Computed values

According to HSE06 on r2SCAN geometries, an O atom (bonded to 4 In; 2.84 Å from the defect) at an O vacancy (charge +2; the missing O was bonded to 3 In; nearest metals In at 2.4 Å, In at 2.5 Å, Zn at 2.8 Å, In at 3.2 Å and In at 3.4 Å) in non-crystalline In-Zn oxide of metal composition In:Zn = 2:1 (remark: such values missed their lab check; a learned potential made the glass) has a ¹⁷O quadrupolar coupling constant C_Q of 3.90 MHz.
According to LAK on r2SCAN geometries, an O atom (bonded to 4 In; 3.28 Å from the defect) at an O vacancy (charge 0; the missing O was bonded to 3 In and 1 Ga; nearest metals Ga at 1.6 Å, In at 2.1 Å, In at 2.3 Å, In at 2.6 Å and In at 3.2 Å) in non-crystalline In-Ga oxide of metal composition In:Ga = 1:1 (remark: such values missed their lab check; a learned potential made the glass; the sign means little, as η is near 1) has a ¹⁷O quadrupolar coupling constant C_Q of 2.74 MHz.
At the LAK on r2SCAN geometries level, an O atom (bonded to 3 In and 1 Zn; to 3 In without the defect; 3.89 Å from the defect) at interstitial H (charge -1; as a hydroxyl; nearest metals Ga at 2.3 Å, Ga at 2.4 Å, In at 2.8 Å, In at 2.8 Å and Zn at 2.9 Å) in non-crystalline In–Ga–Zn oxide with [In]:[Ga]:[Zn] = 1:1:2 (remark: such values missed their lab check; a learned potential made the glass; it may ionize in a larger cell; metals trap two of the electrons, and in HSE06 such forms are almost never as stable as charge +1; includes a lasting rearrangement of the glass; the sign means little, as η is near 1) shows a ¹⁷O quadrupolar coupling constant C_Q of -3.11 MHz.
According to LAK on r2SCAN geometries, an O atom (bonded to 1 In and 2 Ga; 3.66 Å from the defect) at an O vacancy holding one H (charge +1; as H on metal; the missing O was bonded to 3 Ga; nearest metals Ga at 1.9 Å, Ga at 2.2 Å, Ga at 2.5 Å, Ga at 3.4 Å and Ga at 3.4 Å) in amorphous In-Ga oxide (In:Ga = 1:5) (remark: such values missed their lab check; a learned potential made the glass; includes a lasting rearrangement of the glass) has a ¹⁷O quadrupolar coupling constant C_Q of 5.45 MHz.